1. BaAl(PO4)2 in P-3m1: DFT (r2SCAN) incompressibility 84 GPa
2. IrNi2 in P-3m1: DFT (r2SCAN) Ni-site μ_spin magnitude (incl. SOC) 0.90 Bohr magnetons, Ir-site μ_spin magnitude (incl. SOC) 0.38 Bohr magnetons, total spin moment M_spin with spin–orbit coupling (SOC) 2.04 μB per formula unit
3. C2H2F3KO4S in P2_1/c: r2SCAN+rVV10 computed bandgap energy 6.51 eV
4. LiNaS3Te in P2_1/m: DFT (r2SCAN) electron effective mass for density of states calculations 0.46 m_0, Nc at 300 K 7.9e+18 cm^-3, energy distance from the lowest conduction band to the next 0.41 eV, effective mass of holes 1.2 m_0, hole DOS mass mdh 4.0 m_0, Nv at 300 K 2e+20 cm^-3